DFT results

formula	case	functional	remark	result
a-SiO2 (normal density, bond-switching model)	reaction Si-O + H2O → Si-OH + H-O of one molecule with one Si-O bond, at one 1.64 Å bond picked for a low product, with the attacked Si bonded to 4 O, and the leaving O to 2 Si at an angle of 143° to the bond	r2SCAN on r2SCAN+rVV10 geometries	the same calculation in r2SCAN+rVV10 missed its lab check on reaction energies; the glass is a bond-switching model	reaction energy (from the free gas and the empty glass, negative if favourable) -0.78 eV
CH3CC* → CH2CC* + H* on Al/Sc-terminated Al3Sc(111)	-	r2SCAN+rVV10//rev-vdW-DF2	not checked against measurements	reaction energy (each species adsorbed separately) 0.35 eV
reaction Ru(cymene)(tmm)* + O* → Ru(CH2C(CH)CH2)(cymene)* + OH* on Ru(0001)	cymene: p-cymene, tmm: trimethylenemethane	RPBE//rev-vdW-DF2	this method puts whole depositions too far uphill	reaction energy (each species adsorbed separately) -2.21 eV
reaction Al(CH3CH(CH2)CH3)3I* → Al(CH3CH(CH2)CH3)2I* + CH3CH(CH2)CH3* on Al-terminated θ-CuAl2(001)	-	r2SCAN+rVV10//rev-vdW-DF2	this method puts whole depositions too far uphill	reaction energy (each species adsorbed separately) -0.47 eV
H-covered Si(001)-2×1, strained by −1.5% in its plane	reaction SiH2(g) + H* → SiH3* (insertion in a surface bond) at a surface Si atom, 2.29 nm² cell	ωB97M-V//r2SCAN+rVV10 with a CCSD(T) cluster correction	not checked against measurements; a structure isn't fully relaxed	reaction energy (from the separated reactants to the product) -2.74 eV
reaction cyclo[CH(SiH)CHCHCHCH]* → cyclo[CH(Si)CHCHCHCH]* + H* on Si-terminated C49-TiSi2(021) (axes a < c < b)	-	optB88-vdW//rev-vdW-DF2	not checked against measurements	reaction energy (each species adsorbed separately) -0.04 eV
*CCHCHC + *O → *CCHCC + *OH on W(110)	-	rev-vdW-DF2	not checked against measurements	reaction energy (each species adsorbed separately) 1.26 eV
the reaction Ta(HI)NI* → TaNI* + HI* on N-terminated ε-TaN(10-11)	-	RPBE//rev-vdW-DF2	this method puts whole depositions too far uphill	reaction energy (each species adsorbed separately) -0.23 eV
reaction Mo(Cp)* + O* → Mo(cyclo[CCHCHCHCH])* + OH* on Mo(111)	-	rev-vdW-DF2	this method puts whole depositions too far uphill	reaction energy (each species adsorbed separately) 0.87 eV
clean RuO2(110) surface	reaction H2 → H* + H*, 1.18 nm² cell	optB88-vdW//r2SCAN+rVV10	not checked against measurements; its electronic state is in doubt; r2SCAN+rVV10's magnetism here may be an artefact	reaction energy (from the separated reactants to the adsorbed products) -0.93 eV
reaction of adsorbed MoI2 with adsorbed H to form adsorbed MoI and adsorbed HI on the Si-terminated (112) surface of MoSi2 in the tetragonal structure	-	rev-vdW-DF2	this method puts whole depositions too far uphill	reaction energy (each species adsorbed separately) 1.93 eV
cyclo[CCCCHCH]* ⟶ CCHCHCC* on IrAl(110) with mixed Al/Ir termination	-	RPBE//rev-vdW-DF2	not checked against measurements	reaction energy (each species adsorbed separately) -0.99 eV